Computed values

When Ca3GeN3 (R-3, rhombohedral) is calculated with DFT (r2SCAN), the κ_ph,a (300 K, r2SCAN BTE) is 7.13 W/(m K), the component of the lattice thermal conductivity tensor along b at 300 K (DFT-r2SCAN, BTE) is 7.13 W/(m K), the c-axis lattice thermal conductivity at 300 K from the Boltzmann transport equation with r2SCAN is 6.43 W/(m K), the Λ at κ_cum/κ_L = 0.5 (r2SCAN phonon BTE, 300 K) is 49.8 nm, the isotopically pure average lattice thermal conductivity at 300 K (r2SCAN, BTE) is 6.98 W/(m K) and the proportion of heat-carrying phonon scattering due to four-phonon interactions in an r2SCAN BTE calculation at 300 K is 4.1 %. When RbMg4P3 (P4/mmm) is calculated with r2SCAN+rVV10, the κ_ph,a (300 K, r2SCAN BTE) is 4.12 W/(m K), the component of the lattice thermal conductivity tensor along b at 300 K (DFT-r2SCAN, BTE) is 4.12 W/(m K), the c-axis lattice thermal conductivity at 300 K from the Boltzmann transport equation with r2SCAN is 0.91 W/(m K), the Λ at κ_cum/κ_L = 0.5 (r2SCAN phonon BTE, 300 K) is 8.3 nm, the isotopically pure average lattice thermal conductivity at 300 K (r2SCAN, BTE) is 3.13 W/(m K) and the proportion of heat-carrying phonon scattering due to four-phonon interactions in an r2SCAN BTE calculation at 300 K is 19.3 %.